Simulation summary

When a surface Ni atom (bonded to 4 Si, and to S of the adsorbate; 0.1 Å above the adsorbate-free surface's top heavy atom) beside reacted SOCl2 (split into OS (on Ni and Si) and 2 × Cl (on Si)) on bare NiSi(010), in the setting Pnma, whose b is the shortest axis (coverage 0.89 per nm²) is calculated with PBEsol ΔSCF on r²SCAN+rVV10 geometries (remark: its lab check passed, but had no case like this; the thin slab distorts; the surface is metastable, as it has a lower form; other products may be lower), the core-level Ni 2p3/2 binding-energy shift (relative to the substrate's own line) is -0.71 eV.